Computed values

As measured, In0.20Ga0.80N (alloy, P63mc) has a band gap of 2.4 eV (film, 298 K, n-type, corrected for Fermi energy using interpolated electron mass, resonant Raman scattering).
Q: What does GW (G₀W₀@r2SCAN) give for the neutral Ga vacancy (VGa) (site 2 of 2) in Ga4 In1 N5 (space group #44) (30-atom cell) (remark: doubtful)?
A: The computed largest eigenvalue gap in the neighborhood of the Fermi level is 0.747 eV.

Task: estimate the r2SCAN+SOC result for S1 Sc1 Se1 (space group #2) (remark: doubtful).
Answer: electron effective mass 0.57 m_0

Q: What does HSEsol give for the (100) surface plane of Au1 Nb4 (space group #12) (13.4 Å film)?
A: The vacuum work function is 3.52 eV.

Q: What does PBEsol+U give for Au substituting for Co in CoOsF6 (space group R-3) (1 in 4)?
A: The total spin magnetic moment of the cell is 18 μ_B and the largest single-site spin moment (m_max) is 2.811 μ_B.